First-principles data

Crystal & Space group & System & Method & Remark & Result \\
\hline
amorphous SiO$_{2}$ with a surface OH density of 4.1 nm⁻² & - & band of the antisymmetric C-H stretch of CH3 bonded to Si (4 modes per cell) at the reacting site after the step O-H* + O-SiMe2(NMe2)* → (O)2SiMe2* + HNMe2 (earlier: SiMe2(NMe2)2 binds at O-H and loses NMe2 as HNMe2), in-plane cell area of 1.5 nm² & rev-vdW-DF2 & not checked against measurements; one small patch, and a learned potential made the glass; the product may have lower forms & integrated IR absorption intensity per cell, polarised along the surface normal 3.3 km/mol \\
zinc-blende BP & F$\bar{4}$3m & substitutional Si impurity at the B site (SiB), 1E20 defects/cc, defect charge +1, free-carrier scattering off & r²SCAN + T-matrix and Boltzmann transport & this method missed its lab check on dopants that give free carriers & κ$_{lat}$(200 K) 503 W/m·K; κ$_{lat}$(400 K) 211 W/m·K; κ$_{lat}$(600 K) 140 W/m·K \\
polar orthorhombic (Pca21) Hf$_{0.5}$Zr$_{0.5}$O$_{2}$ with Sr on 3.12% of the cation sites and compensating vacancies on 1.56% of the O sites & - & stress-free, Zr$_{16}$Hf$_{15}$SrO$_{63}$ SQS supercell, one configuration & HSE06 hybrid DFT & not checked against measurements & average high-frequency dielectric constant ε$_{∞}$ 4.50 \\
single Ag atom on suspended single-layer 1T-PtS$_{2}$ with one V_S in the top face & - & adatom site after deposition from below & r²SCAN+rVV10 & - & Ag Bader charge 0.50 e; Hirshfeld-partitioned spin magnetization on Ag 0.03 Bohr magnetons; total magnetic moment 1 Bohr magnetons; nearest-neighbor Ag–S distance 2.40 Å; nearest-neighbor Ag–Pt distance 2.78 Å \\
wurtzite polymorph of ZnO with Se substituting for 2.08 of every 100 anions & - & no applied stress or strain, modeled with a Zn$_{48}$O$_{47}$Se cell & DFT-LDA & the same calculation in r2SCAN+rVV10 missed its lab check & high-frequency relative permittivity ε$_{∞}$ perpendicular to c 5.21; ε$_{∞}$ parallel to c 5.27 \\
C substituting for Si at the (101) twin boundary in MnP-type NiSi & - & 1.98 solute atoms per nm² & PBEsol + Landauer transport & the same calculation in r2SCAN missed its lab check on pure metals' clean boundaries; a lower structure may exist; may not be converged & ΔRA relative to the clean boundary 0.66 fΩ m²; area-normalized resistance 2.27 fΩ m²; mean probability of electron backscattering at the interface 58.9 %; conductance per area from the Landauer formula 0.2598 ×10¹⁵ S/m² \\
amorphous In2O3 & - & O atom (bonded to 4 In; 3.62 Å from the defect) at interstitial H (charge +1; as a hydroxyl; nearest metals In at 2.7 Å, In at 2.7 Å, In at 2.8 Å, In at 3.1 Å and In at 3.3 Å) & HSE06 on r²SCAN geometries & such values missed their lab check; a learned potential made the glass; includes a lasting rearrangement of the glass & electric quadrupole coupling constant C_Q of the O-17 nucleus -2.34 MHz \\
AlMe2(OiPr) adsorbed on a free monolayer of MoS2 & - & coverage 0.72 per nm², intact & r²SCAN+rVV10 & - & min. d(Al–S), adsorbate Al to surface S 2.81 Å; largest Δr(Al–C) upon adsorption 0.010 Å \\